CaCuIn6 intermetallic [No. 123] | r²SCAN | plasma energy ħω_p: 4.87 eV | RMS Fermi velocity: 8.63 ×10⁵ m/s | ρλ: 19.4 ×10⁻¹⁶ Ω m² | minimum unscreened plasma frequency: 4.48 eV | ħω_p (max): 5.06 eV | product of resistivity and electron mean free path along the most favourable axis: 18.8 ×10⁻¹⁶ Ω m²